First-principles data

Q: What does rev-vdW-DF2 give for a 6-atom Fe cluster on bare Si(100), with buckled dimers (p(2×2)) (lowest form found, unreacted with the surface) (remark: the same calculation in r2SCAN+rVV10 missed its lab check; an atom lies within the surface; the lowest form lies wholly beneath the top layer; a larger cell may hold a lower, longer shape; a cluster reacted with the surface in this method; its magnetic state differs between methods; the flat form isn't level)?
A: The energy per atom relative to the bulk metal is 0.42 eV and the binding energy per atom against free atoms (positive if bound) is 4.62 eV.

Q: What does r2SCAN+rVV10 give for a 6-atom Pd cluster on monolayer 1T-SnS2 (lowest form found, unreacted with the surface) (remark: this method missed its lab check; a larger cell may hold a lower, longer shape; rests on an intact structure that is metastable against reacting with the surface; this method wrongly makes the bulk metal magnetic; the flat form isn't level)?
A: The energy per atom relative to the bulk metal is 1.06 eV.

Task: estimate the rev-vdW-DF2 result for a 6-atom Nb cluster on the bare m-HfO₂(-111) surface (best structure from the search, no reaction with the substrate) (remark: the same calculation in r2SCAN+rVV10 missed its lab check).
Answer: energy per atom relative to the bulk metal 1.81 eV, energy to split into adsorbed clusters of 4 and 2 atoms 3.12 eV and energy to split into adsorbed clusters of 3 and 3 atoms 2.60 eV

Q: What does r2SCAN+rVV10 give for a 3-atom Co cluster on the β-Si₃N₄(10-10) surface terminated by 4.5 NH₂ and 4.5 NH per nm² (best structure from the search, no reaction with the substrate) (remark: this method missed its lab check; may include a change of the surface itself; an atom lies within the surface; the flat form isn't level; the reference is hcp Co, though this method puts fcc lower)?
A: The energy per atom relative to the bulk metal is 2.46 eV.

Q: What does RPBE give for Pd_3/(2×1)-O/Mo(110) (θ_O = 0.5 ML, O at 3-fold hollow sites) (lowest-energy motif found, surface reactions not excluded) (remark: the same calculation in r2SCAN+rVV10 missed its lab check; it reacts with the surface, and a lower structure may well be missing; this method wrongly makes the bulk metal magnetic)?
A: The energy per atom relative to the bulk metal is 0.01 eV.